Calculated properties

With binary-encounter-Bethe (BEB) theory on G0W0 levels//ωB97X-D3(BJ), we obtain for gaseous SeOF3 (name: trifluorooxoselenium) (remark: not checked against measurements) a total electron-impact ionization cross section at 200 eV of 7.26 Å², a total electron-impact ionization cross section at 500 eV of 4.74 Å² and a total electron-impact ionization cross section at 1000 eV of 3.00 Å². With binary-encounter-Bethe (BEB) theory on G0W0 levels//ωB97X-D3(BJ), we obtain for gaseous NbOCl3 (name: trichlorooxoniobium) (remark: not checked against measurements) a total electron-impact ionization cross section at 200 eV of 11.8 Å², a total electron-impact ionization cross section at 500 eV of 6.95 Å² and a total electron-impact ionization cross section at 1000 eV of 4.22 Å². Calculations on gaseous CoFCl2 (name: dichlorofluorocobalt) with binary-encounter-Bethe (BEB) theory on G0W0 levels//ωB97X-D3(BJ) (remark: not checked against measurements) yield a total electron-impact ionization cross section at 200 eV of 8.84 Å², a total electron-impact ionization cross section at 500 eV of 5.60 Å² and a total electron-impact ionization cross section at 1000 eV of 3.52 Å².